Simulation summary

## InGaZnO₄ (amorphous), Zn atom (bonded to 4 O at 1.94 to 2.00 Å), undefected host, quenched structure no. 8
LAK on r2SCAN geometries results
remark: such values missed their lab check; a learned potential made the glass
⁶⁷Zn quadrupolar coupling constant C_Q: 17.1 MHz